When 4-atom Mg cluster on the unpassivated (001) surface of β-Mo$_2$N-type tetragonal W$_2$N (most stable flat-lying geometry) is calculated with PBEsol (remark: the surface is metastable, as it has a lower form), the shortest Mg-Mg distance within the cluster is 3.12 Å, the shortest distance to a surface N atom is 2.13 Å, the net Bader charge on the cluster is 4.39 e, the net Hirshfeld spin moment on the cluster is 0.0 μB and the adhesion energy against the free cluster frozen in this shape (positive if bound) is 8.83 eV.